{"compound": "A15 Nb3Sn", "space_group": "Pm-3n", "method": "r²SCAN", "density ρ [g/cm3]": 8.85, "E_compound − E_competing phases [meV atom⁻¹]": -69, "energy of cohesion [eV per atom]": 5.87, "Fermi-level density of states [per eV per atom]": 1.38, "lab value": "density = 8.95 g/cm³ (Cr3Si type)"}
{"compound": "Sn knock-out event in GaSb at −2.5% lattice strain", "method": "VASP (LDA)", "displacement threshold energy [eV]": 9.38, "return barrier [eV]": 0.928, "relaxation volume of the pair [Å³]": -17.8}
{"compound": "monoclinic intermetallic Ni₂Ga", "space_group": "#10", "method": "r²SCAN", "remark": "the magnetic order is undecided", "site magnetic moment (max.) [Bohr magnetons]": 0.35, "magnetization [T]": 0.07, "absolute value of the spin polarization at EF [%]": 20, "E(lowest non-FM order) − E(FM) [meV per magnetic atom]": 1}
{"compound": "monoclinic magnesium platinum oxide Mg₄PtO₆", "space_group": "#12", "method": "r²SCAN", "atomic volume [Å3/atom]": 10.4}
{"compound": "orthorhombic yttrium sulfide Y₂S₃", "space_group": "#62", "method": "r2SCAN+rVV10", "magnetic moment per atom [μ_B/atom]": 0.00}
{"compound": "Sr5Ge3", "space_group": "I4/mcm", "system": "(112) surface", "method": "PBE", "E_vac − EF [eV]": 2.25}
{"compound": "orthorhombic copper zinc bromide CuZnBr₃", "space_group": "#21", "method": "r2SCAN+rVV10", "magnetic moment per atom [μ_B/atom]": 0.00}
{"compound": "monoclinic Rb₃MoO₅H", "space_group": "#5", "method": "HSE06", "theoretical E_gap [eV]": 4.76}